Simulation summary

[RPBE] beryllium monoxide (P6₃mc), wurtzite-type, sheared along [21̄1̄0] on (0001) with the remaining stresses relaxed to zero (remark: the same calculation in r2SCAN missed its lab check): ideal shear strength (first maximum of the true stress) = 25.3 GPa
[RPBE] germanium(II) telluride (R3m), polar rhombohedral structure, shear along [1̄21̄0] on (0001), other stresses fully relaxed (remark: the same calculation in r2SCAN missed its lab check; the functionals may not fail in the same way; the crystal gives way abruptly): ideal shear strength (first maximum of the true stress) = 0.65 GPa
[RPBE] beryllium telluride (F4̄3m), (111)[11̄0] shear loading, all other σij = 0 (remark: the same calculation in r2SCAN missed its lab check): ideal shear strength (first maximum of the true stress) = 7.27 GPa
[RPBE] zirconium(IV) oxide (P2₁/c), baddeleyite form, lattice parameters a < b < c, monoclinic angle β = 99°, under (110)[001] shear stress only (remark: the same calculation in r2SCAN missed its lab check): ideal shear strength (first maximum of the true stress) = 5.15 GPa